First-principles data

Within r2SCAN+rVV10, a Mn atom occupying a Ge lattice site in cristobalite-like germanium(IV) selenide [I-42d, No. 122] is found to have a manganese Bader net charge at a total defect charge of +1 of 1.04 e, a manganese Bader net charge at a total defect charge of 0 of 1.08 e, a manganese Bader net charge at a total defect charge of -1 of 1.10 e and a manganese Bader net charge at a total defect charge of -2 of 1.08 e. Interstitial Mn in ordered AlSb0.75As0.25 [P-43m, No. 215] (atomically ordered alloy) was studied in r2SCAN+rVV10, where its manganese Bader net charge at a total defect charge of +2 equals 0.84 e and its manganese Bader net charge at a total defect charge of +1 equals 0.55 e.